DFT results

Compound & Symmetry & Case & Functional & net magnetic moment of the simulation cell (spin only) [μB] & Maximum site-projected spin moment [μB] \\
\hline
KCdFCl2 & P21/m, #11 & neutral hydrogen interstitial, 30-atom cell & r²SCAN & 1 & 0.312 \\